Si(100)-(2×1), with one OH and one H on each dimer, and every OH on the same side of the row, recoil ejection of H from the surface, PKA: outermost H with 1 H–O bond to the surface, direction: outward normal, cell: 1.18 nm², temperature: 0 K; r2SCAN molecular dynamics (remark: not checked against measurements); estimated outward kinetic energy of the ejected H atom after a recoil of 5.482 eV: 0.15 eV; estimated outward kinetic energy of the ejected H atom after a recoil of 6.719 eV: 1.62 eV